Pd3CuH4 [Pbam], (010) surface / r²SCAN / surface energy: 0.65 J/m2
Mg2BiI [I-42d] / HSE06 / calculated band gap: 1.51 eV
Hf3MgC2N2 [R-3m] / r²SCAN / volume: 11.9 Å³/atom
Hf2CaN3 [P-3m1] / r²SCAN / contrast of the reflectance between polarisations at 633 nm: 28 points / mean ε2 of the transitions between bands from 800 to 2500 nm: 12.0 / mean absorption of a small sphere in water from 700 to 1350 nm: 22.0 μm² per μm³ / mean absorption of a small sphere in water from 400 to 700 nm: 17.8 μm² per μm³
Ta16B15 [Cmm2] / r²SCAN, intrinsic part, bands filled at 300 K / spin Hall conductivity in r2SCAN: -1414 ħ/e S/cm / spin Hall conductivity in r2SCAN with the spin along its own flow: 168 ħ/e S/cm
KMgPO4 [Pna21] / r²SCAN / volume: 14.8 Å³/atom
Li3Na3Sb2F12 [Ia-3d] / rev-vdW-DF2 / density: 3.40 g/cm³ / energy above competing phases: 55 meV/atom
Ti5ReOs4 [R-3m] / r²SCAN / formation energy: -0.75 eV/atom
ordered BeSe0.25S0.75 [P-43m] / HSE06 / calculated band gap: 3.55 eV
Bi4SeS2 [R-3m] / r²SCAN+rVV10 / mean absorption of a small sphere in water from 400 to 700 nm: 7.5 μm² per μm³
WAs2Te2 [R3m] / r²SCAN+rVV10 / shear modulus: 26 GPa / Young's modulus: 62 GPa
ZrSnS [P4/nmm], (211) surface / r²SCAN+rVV10 / work function: 4.31 eV
NaAgI2 [P4/mmm] / r²SCAN+rVV10 / magnetic moment: 0.00 μB/atom
TaO [Pm-3m] / r²SCAN / bulk modulus: 283 GPa
AlScB4 [Cmmm], spin-orbit: if heavy / r²SCAN / resistivity at 300 K of a square wire 8 nm wide in r2SCAN, with any correction for spin-orbit coupling: 16.7 μΩ cm
ordered GeSe0.2S0.8 [R3m] / HSE06 / calculated least direct gap: 1.01 eV
Mo3NaTe3 [P6_3/m] / r²SCAN / formation energy: -0.50 eV/atom
Ga2LiAsTe2 [I-4m2], bands: hse06, direction: fastest, kelvin: 300, field: 100, length: 50 / ensemble Monte Carlo (on r²SCAN's valleys corrected by HSE06) / maximum drift velocity of electrons: 1.17 10⁷ cm/s / field at which electrons reach 90% of their maximum velocity: 10 kV/cm / fall of the electrons' velocity between the field of its maximum and twice that field: 5 % / drift velocity of electrons at 100 kV/cm: 0.87 10⁷ cm/s / mean energy of electrons at 100 kV/cm: 0.505 eV / mean velocity of electrons over their first 50 nm at 100 kV/cm: 2.48 10⁷ cm/s
ordered Ge0.75Si0.25S2 [P2_1/m] / optB86b-vdW / calculated least direct gap: 1.26 eV
BeGeN2 [Pna2_1] / r²SCAN+rVV10 / bulk modulus: 211 GPa
NaYO2 [R-3m] / r²SCAN+rVV10 / magnetic moment: 0.00 μB/atom
tritungsten carbide (W3C) [R-3c] / r²SCAN / shear modulus: 83 GPa / Young's modulus: 231 GPa
Zr2Mg2B2TeO12 [C2], temperature: 300 / Boltzmann equation in PET-MAD, on a structure that the potential relaxed and DFT didn't / mean lattice thermal conductivity at 300 K by the Boltzmann equation in a learned potential: 7.43 W/(m K) / lattice thermal conductivity in its best direction at 300 K by the Boltzmann equation in a learned potential: 8.11 W/(m K) / lattice thermal conductivity in its worst direction at 300 K by the Boltzmann equation in a learned potential: 7.02 W/(m K) / ratio of the best direction's lattice thermal conductivity to the worst's at 300 K by the Boltzmann equation in a learned potential: 1.16 / mean lattice thermal conductivity with one isotope of each element at 300 K by the Boltzmann equation in a learned potential: 7.54 W/(m K) / mean width of the phonons, as a share of their frequency, at 300 K by the Boltzmann equation in a learned potential: 1.16 %
SnCu3O4 [C2/m] / r²SCAN+U / strength of the strongest infrared line: 1011 km/mol per formula unit / strength per volume of all the infrared lines: 33.59 km/mol per Å³ / share of the strongest infrared line in the strength of all: 30 % / highest vibration at Γ, without the longitudinal shift: 690 cm⁻¹
RhSnSbO6 [Pc] / r²SCAN / magnetic moment: 0.00 μB/atom
Ga2InAgAs2S2 [Pmc2_1] / HSE06 / volume: 23.8 Å³/atom
Co3Ge7 [Im-3m] / r²SCAN with spin-orbit coupling / band gap by r2SCAN with spin-orbit coupling: 0.00 eV
Ag2CuGe2Si3P6 [I-42m] / r²SCAN / formation energy: -0.14 eV/atom
KFe2Te2 [Cmmm] / r²SCAN / density: 5.12 g/cm³ / energy above competing phases: 45 meV/atom / cohesive energy: 3.40 eV/atom
MoLiOF4 [P4/n], temperature: 300 / r²SCAN+U+rVV10 (remark: without scattering by spins) / lattice thermal conductivity in its best direction at 300 K by the Boltzmann equation in r2SCAN+U: 4.00 W/(m K) / mean lattice thermal conductivity with one isotope of each element at 300 K by the Boltzmann equation in r2SCAN+U: 2.59 W/(m K) / lattice thermal conductivity along a at 300 K by the Boltzmann equation in r2SCAN+U: 1.85 W/(m K) / lattice thermal conductivity along b at 300 K by the Boltzmann equation in r2SCAN+U: 1.85 W/(m K) / lattice thermal conductivity along c at 300 K by the Boltzmann equation in r2SCAN+U: 4.00 W/(m K)
AuScLi (130) surface [Cmcm] / r²SCAN+rVV10 / surface energy: 1.26 J/m2
beta-gallium oxyhydroxide / r²SCAN / energy above competing phases: 14 meV/atom